{"compound": "Pt2InGaSi2", "space_group": "P2_1/m, #11", "system": "SL with (m, n) = (2, 2)", "method": "r²SCAN", "D_calc [g cm⁻³]": 9.881, "nearest-neighbor distance averaged over all atoms [angstrom]": 2.507, "cell length a [angstrom]": 6.016, "lattice parameter b [angstrom]": 4.205, "lattice parameter c [angstrom]": 8.383, "angle β between the conventional lattice vectors a and c [deg]": 90.19}
{"compound": "Y4C2SeS", "space_group": "R3m, #160", "system": "SL with (m, n) = (2, 2)", "method": "HSE", "D_calc [g cm⁻³]": 5.221, "nearest-neighbor distance averaged over all atoms [angstrom]": 2.607, "cell length a [angstrom]": 3.693, "lattice parameter c [angstrom]": 79.26, "average distance from S to its 6 nearest neighbors [angstrom]": 2.859, "average distance from Se to its 6 nearest neighbors [angstrom]": 2.936}
{"compound": "AgCu", "space_group": "R-3m, #166", "method": "r²SCAN", "D_calc [g cm⁻³]": 9.761, "nearest-neighbor distance averaged over all atoms [angstrom]": 2.708, "cell length a [angstrom]": 2.777, "lattice parameter c [angstrom]": 13.10, "average distance from Ag to its 12 nearest neighbors [angstrom]": 2.743, "measured": "AgCu (amorphous): density = 9.75 g/cm³ (metallic glass)"}
{"compound": "ZnCdTi2O6", "space_group": "R3, #146", "system": "SL with (m, n) = (1, 1)", "method": "HSE", "D_calc [g cm⁻³]": 5.660, "nearest-neighbor distance averaged over all atoms [angstrom]": 1.909, "cell length a [angstrom]": 5.220, "lattice parameter c [angstrom]": 13.78, "average distance from Zn to its 6 nearest neighbors [angstrom]": 2.149, "average distance from Cd to its 6 nearest neighbors [angstrom]": 2.331}
{"compound": "Sc2Ir4SnGe", "space_group": "P4/nmm, #129", "system": "SL with (m, n) = (2, 2)", "method": "r²SCAN", "D_calc [g cm⁻³]": 13.77, "nearest-neighbor distance averaged over all atoms [angstrom]": 2.737, "cell length a [angstrom]": 4.218, "lattice parameter c [angstrom]": 14.23, "average distance from Sn to its 12 nearest neighbors [angstrom]": 2.867, "average distance from Ge to its 12 nearest neighbors [angstrom]": 2.802}
{"compound": "Ba2Ga6SiGe", "space_group": "Amm2", "system": "1 + 1 superlattice", "method": "r²SCAN", "D_calc [g cm⁻³]": 5.919, "nearest-neighbor distance averaged over all atoms [angstrom]": 2.763, "cell length a [angstrom]": 6.601, "lattice parameter b [angstrom]": 6.613, "lattice parameter c [angstrom]": 10.20, "average distance from Si to its 5 nearest neighbors [angstrom]": 2.611}
{"compound": "AgAlGaS3Br", "space_group": "Cm, #8", "system": "SL with (m, n) = (1, 1)", "method": "HSE", "D_calc [g cm⁻³]": 3.731, "nearest-neighbor distance averaged over all atoms [angstrom]": 2.295, "cell length a [angstrom]": 12.68, "lattice parameter b [angstrom]": 3.698, "lattice parameter c [angstrom]": 7.310, "angle β between the conventional lattice vectors a and c [deg]": 98.55}
{"compound": "Co6AlGa", "space_group": "P4/mmm", "system": "1 + 1 superlattice", "method": "GGA-PBEsol", "D_calc [g cm⁻³]": 8.439, "nearest-neighbor distance averaged over all atoms [angstrom]": 2.472, "cell length a [angstrom]": 3.632, "lattice parameter c [angstrom]": 6.717, "average distance from Ga to its 12 nearest neighbors [angstrom]": 2.507, "average distance from Al to its 12 nearest neighbors [angstrom]": 2.503}
{"compound": "NbVFe", "space_group": "P4/mmm, #123", "system": "SL with (m, n) = (1, 1)", "method": "GGA-PBEsol", "D_calc [g cm⁻³]": 8.124, "nearest-neighbor distance averaged over all atoms [angstrom]": 2.565, "cell length a [angstrom]": 2.993, "lattice parameter c [angstrom]": 9.112, "average distance from V to its 14 nearest neighbors [angstrom]": 2.766, "average distance from Nb to its 14 nearest neighbors [angstrom]": 2.805}
{"compound": "Ge2HfZrO6", "space_group": "Pm, #6", "system": "SL with (m, n) = (1, 1)", "method": "HSE", "D_calc [g cm⁻³]": 6.012, "nearest-neighbor distance averaged over all atoms [angstrom]": 1.975, "cell length a [angstrom]": 4.133, "lattice parameter b [angstrom]": 5.780, "lattice parameter c [angstrom]": 5.911, "angle β between the conventional lattice vectors a and c [deg]": 91.77}
{"compound": "LaYIr2As2", "space_group": "Imm2, #44", "system": "SL with (m, n) = (1, 1)", "method": "r²SCAN", "D_calc [g cm⁻³]": 9.963, "nearest-neighbor distance averaged over all atoms [angstrom]": 2.660, "cell length a [angstrom]": 4.093, "lattice parameter b [angstrom]": 4.131, "lattice parameter c [angstrom]": 15.02, "average distance from La to its 12 nearest neighbors [angstrom]": 3.204}
{"compound": "YLuLa6O2", "space_group": "Pmma, #51", "system": "SL with (m, n) = (2, 2)", "method": "r²SCAN", "D_calc [g cm⁻³]": 6.760, "nearest-neighbor distance averaged over all atoms [angstrom]": 2.799, "cell length a [angstrom]": 7.325, "lattice parameter b [angstrom]": 5.174, "lattice parameter c [angstrom]": 14.64, "average distance from Lu to its 12 nearest neighbors [angstrom]": 3.653}
{"compound": "TaNbMn2Fe2", "space_group": "Pmma", "system": "2 + 2 superlattice", "method": "r²SCAN", "D_calc [g cm⁻³]": 10.84, "nearest-neighbor distance averaged over all atoms [angstrom]": 2.487, "cell length a [angstrom]": 4.667, "lattice parameter b [angstrom]": 4.846, "lattice parameter c [angstrom]": 6.714, "average distance from Nb to its 16 nearest neighbors [angstrom]": 2.819}
{"compound": "Li2YAg", "space_group": "F-43m, #216", "method": "r²SCAN", "D_calc [g cm⁻³]": 4.146, "nearest-neighbor distance averaged over all atoms [angstrom]": 3.015, "cell length a [angstrom]": 6.962, "average distance from Li to its 8 nearest neighbors [angstrom]": 3.015}
{"compound": "ZnSnTe2", "space_group": "R-3m, #166", "system": "SL with (m, n) = (1, 1)", "method": "r²SCAN", "D_calc [g cm⁻³]": 6.622, "nearest-neighbor distance averaged over all atoms [angstrom]": 2.970, "cell length a [angstrom]": 4.262, "lattice parameter c [angstrom]": 21.01, "average distance from Sn to its 6 nearest neighbors [angstrom]": 3.132, "average distance from Zn to its 6 nearest neighbors [angstrom]": 2.915}
{"compound": "Pt2Cu3Ag3", "space_group": "R-3m, #166", "system": "SL with (m, n) = (1, 1)", "method": "r²SCAN", "D_calc [g cm⁻³]": 12.74, "nearest-neighbor distance averaged over all atoms [angstrom]": 2.738, "cell length a [angstrom]": 5.532, "lattice parameter c [angstrom]": 13.34, "average distance from Cu to its 12 nearest neighbors [angstrom]": 2.752, "average distance from Ag to its 12 nearest neighbors [angstrom]": 2.752}
{"compound": "Fe3Ni", "space_group": "C2/m", "method": "GGA-PBEsol", "D_calc [g cm⁻³]": 8.657, "nearest-neighbor distance averaged over all atoms [angstrom]": 2.421, "cell length a [angstrom]": 8.262, "lattice parameter b [angstrom]": 2.421, "lattice parameter c [angstrom]": 4.381, "angle β between the conventional lattice vectors a and c [deg]": 98.00}
{"compound": "Zr2Ti2IrCu", "space_group": "P4/mmm", "system": "1 + 1 superlattice", "method": "r²SCAN", "D_calc [g cm⁻³]": 8.556, "nearest-neighbor distance averaged over all atoms [angstrom]": 2.775, "cell length a [angstrom]": 3.112, "lattice parameter c [angstrom]": 10.70, "average distance from Ti to its 14 nearest neighbors [angstrom]": 2.999, "average distance from Zr to its 14 nearest neighbors [angstrom]": 3.060}
{"compound": "TaSnS3Se", "space_group": "Pmc21", "method": "r2SCAN+rVV10", "D_calc [g cm⁻³]": 5.722, "nearest-neighbor distance averaged over all atoms [angstrom]": 2.411, "cell length a [angstrom]": 3.389, "lattice parameter b [angstrom]": 8.161, "lattice parameter c [angstrom]": 9.964, "average distance from Sn to its 6 nearest neighbors [angstrom]": 3.135}
{"compound": "YRh", "space_group": "P6_3/mmc, #194", "method": "r²SCAN", "D_calc [g cm⁻³]": 7.217, "nearest-neighbor distance averaged over all atoms [angstrom]": 2.823, "cell length a [angstrom]": 4.204, "lattice parameter c [angstrom]": 5.768, "average distance from Rh to its 8 nearest neighbors [angstrom]": 2.838}
{"compound": "Cs2BaSrSb2", "space_group": "Pccm, #49", "system": "SL with (m, n) = (1, 1)", "method": "HSE", "D_calc [g cm⁻³]": 3.989, "nearest-neighbor distance averaged over all atoms [angstrom]": 3.532, "cell length a [angstrom]": 8.323, "lattice parameter b [angstrom]": 8.887, "lattice parameter c [angstrom]": 8.265, "average distance from Sr to its 4 nearest neighbors [angstrom]": 3.350}
{"compound": "Mo3WTe4Se4", "space_group": "Pm, #6", "method": "HSE06+D3", "D_calc [g cm⁻³]": 7.966, "nearest-neighbor distance averaged over all atoms [angstrom]": 2.570, "cell length a [angstrom]": 5.820, "lattice parameter b [angstrom]": 3.373, "lattice parameter c [angstrom]": 13.78, "angle β between the conventional lattice vectors a and c [deg]": 90.08}
{"compound": "Rh2AlGa", "space_group": "P-3m1", "system": "3 + 3 superlattice", "method": "r²SCAN", "D_calc [g cm⁻³]": 9.392, "nearest-neighbor distance averaged over all atoms [angstrom]": 2.575, "cell length a [angstrom]": 4.225, "lattice parameter c [angstrom]": 10.38, "average distance from Al to its 8 nearest neighbors [angstrom]": 2.584, "average distance from Ga to its 8 nearest neighbors [angstrom]": 2.596}
{"compound": "Sc3Cu2", "space_group": "P-3m1, #164", "method": "r²SCAN", "D_calc [g cm⁻³]": 4.461, "nearest-neighbor distance averaged over all atoms [angstrom]": 2.686, "cell length a [angstrom]": 4.493, "lattice parameter c [angstrom]": 5.579, "average distance from Cu to its 8 nearest neighbors [angstrom]": 2.774}
{"compound": "AlInSe2", "space_group": "Pmmm, #47", "system": "SL with (m, n) = (3, 3)", "method": "r²SCAN", "D_calc [g cm⁻³]": 5.187, "nearest-neighbor distance averaged over all atoms [angstrom]": 2.632, "cell length a [angstrom]": 3.656, "lattice parameter b [angstrom]": 5.685, "lattice parameter c [angstrom]": 13.85, "average distance from In to its 6 nearest neighbors [angstrom]": 3.224}
{"compound": "Nb4Se3S3", "space_group": "Pm", "system": "1 + 1 superlattice", "method": "r²SCAN", "D_calc [g cm⁻³]": 6.011, "nearest-neighbor distance averaged over all atoms [angstrom]": 2.498, "cell length a [angstrom]": 6.422, "lattice parameter b [angstrom]": 3.418, "lattice parameter c [angstrom]": 9.145, "angle β between the conventional lattice vectors a and c [deg]": 104.1}
{"compound": "FePtNiCu", "space_group": "I-4m2, #119", "method": "r²SCAN", "D_calc [g cm⁻³]": 12.42, "nearest-neighbor distance averaged over all atoms [angstrom]": 2.580, "cell length a [angstrom]": 3.753, "lattice parameter c [angstrom]": 7.083, "average distance from Ni to its 12 nearest neighbors [angstrom]": 2.605}
{"compound": "Cs3RbK2BiAs", "space_group": "P3m1, #156", "system": "SL with (m, n) = (2, 2)", "method": "HSE", "D_calc [g cm⁻³]": 3.611, "nearest-neighbor distance averaged over all atoms [angstrom]": 3.705, "cell length a [angstrom]": 6.181, "lattice parameter c [angstrom]": 23.53, "average distance from Bi to its 11 nearest neighbors [angstrom]": 3.953, "average distance from As to its 11 nearest neighbors [angstrom]": 3.862}
{"compound": "AuSF", "space_group": "C2/m, #12", "method": "r2SCAN+D3(BJ)", "D_calc [g cm⁻³]": 7.580, "nearest-neighbor distance averaged over all atoms [angstrom]": 2.020, "cell length a [angstrom]": 5.197, "lattice parameter b [angstrom]": 5.292, "lattice parameter c [angstrom]": 7.957, "angle β between the conventional lattice vectors a and c [deg]": 96.68}
{"compound": "TiVB2", "space_group": "Amm2, #38", "system": "SL with (m, n) = (3, 3)", "method": "r²SCAN", "D_calc [g cm⁻³]": 5.120, "nearest-neighbor distance averaged over all atoms [angstrom]": 2.035, "cell length a [angstrom]": 8.994, "lattice parameter b [angstrom]": 3.154, "lattice parameter c [angstrom]": 8.262, "average distance from V to its 7 nearest neighbors [angstrom]": 2.304}
{"compound": "ZnHfO3", "space_group": "R3c, #161", "method": "HSE", "D_calc [g cm⁻³]": 8.434, "nearest-neighbor distance averaged over all atoms [angstrom]": 2.012, "cell length a [angstrom]": 5.277, "average distance from Hf to its 6 nearest neighbors [angstrom]": 2.080}
{"compound": "SrIrRhB2", "space_group": "P2/c", "system": "2 + 2 superlattice", "method": "r²SCAN", "D_calc [g cm⁻³]": 8.806, "nearest-neighbor distance averaged over all atoms [angstrom]": 2.293, "cell length a [angstrom]": 7.111, "lattice parameter b [angstrom]": 6.070, "lattice parameter c [angstrom]": 7.121, "angle β between the conventional lattice vectors a and c [deg]": 97.11}